Calculated properties

Task: estimate the r2SCAN on r2SCAN+rVV10 geometries result for 2H-MoS2:I (P63/mmc, 6.25% S-site substitution, [I] = 2.3×10²¹ cm⁻³) (bulk layered structure, periodically repeated neutral impurities, r2SCAN+rVV10 lattice of the pure host, spin-orbit coupling not included) (remark: not checked against measurements; its carriers are neither clearly free nor bound).
Answer: energy of the lowest split conduction-band-edge level in the doped crystal relative to the undoped edge -0.483 eV, fraction of conduction-band-edge spectral weight in the lowest of the split levels 26 %, shift of the second-lowest split CBM level upon doping -0.123 eV and spectral weight of the second-lowest level formed by splitting of the conduction band edge Ec 53 %

Q: What does TASK on r2SCAN geometries give for crystalline GaP (F-43m) containing 6.25 S_P impurities per hundred P sites (1.5×10²¹ cm⁻³) (neutral dopants in a periodic supercell, undoped r2SCAN lattice parameters, without SOC) (remark: not checked against measurements)?
A: The energy of the lowest split conduction-band-edge level in the doped crystal relative to the undoped edge is -0.124 eV, the fraction of conduction-band-edge spectral weight in the lowest of the split levels is 86 %, the shift of the second-lowest split CBM level upon doping is 0.272 eV and the spectral weight of the second-lowest level formed by splitting of the conduction band edge Ec is 8 %.